excess Ga atom dissolved in methylated organosilicate (SiCOH), one –CH3 per Si, for q = 0, averaged over cells with only the lowest-energy site of each counted
functional: r2SCAN meta-GGA
remark: not checked against measurements; the glass is a bond-switching model
heat of solution relative to bulk Ga: 2.55 eV
formation energy with μ_Ga set to the energy of an isolated Ga atom: -0.29 eV

Nb in Im3̄m, substitutional Ti atom
functional: RPBE on r2SCAN geometries
remark: not checked against measurements
heat of solution of Ti from bulk titanium: 0.09 eV

interstitial W in amorphous Ta₄N₅, largest-void insertion with ionic relaxation, mean of the per-site values
functional: PBEsol on r2SCAN geometries
remark: not checked against measurements; a learned potential made the glass; the glass settled further at some sites
heat of solution relative to bulk W: 0.86 eV

amorphous SiOₓ with x = 1.75 (modelled as Si40O70), one H2 molecule, at one cell's lowest site, centred 3.08 Å from the nearest atom of the undisturbed glass, closest contact H to O 2.73 Å
functional: rev-vdW-DF2 on r2SCAN+rVV10 geometries
remark: not checked against measurements; the glass is a bond-switching model
solution energy (relative to the free gas, negative if bound): -0.14 eV

Pd in Fm3̄m, interstitial C, lowest-energy site, C coordinated by 6 Pd, relative to C in diamond
functional: RPBE on rescaled r2SCAN geometries
remark: the same calculation in r2SCAN missed its lab check on heats of solution; run without spin, though r2SCAN would give the crystal moments
energy of solution ΔE_sol (ZPE not included): 0.39 eV

an extra Tl atom in hydrogenated amorphous silicon nitride (SiN:H) with 20% H, charge +1, Fermi level at mid-gap, mean over cells' lowest sites
functional: PBEsol on r2SCAN geometries
remark: not checked against measurements; the glass is a bond-switching model; the guest binds to a flaw of the glass in some cells
heat of solution relative to bulk Tl: 0.94 eV
formation energy with μ_Tl set to the energy of an isolated Tl atom: -1.45 eV

NiSi in Pnma, interstitial B, most stable site, B next to 4 Si and 6 Ni, B taken from α-rhombohedral B
functional: PBEsol on rescaled r2SCAN geometries
remark: not checked against measurements
energy of solution ΔE_sol (ZPE not included): 1.96 eV

CoSi₂ in Fm3̄m, substitutional Ti on the Si site, Δμ_i ≤ 0 and vacancy E_f ≥ 0 as the only bounds on the rich limits, no limits from other compounds
functional: optB86b-vdW on r2SCAN geometries
remark: not checked against measurements
dissolution energy of Ti from bulk Ti (Co-rich): -0.92 eV
dissolution energy of Ti from bulk Ti (Si-rich): -0.25 eV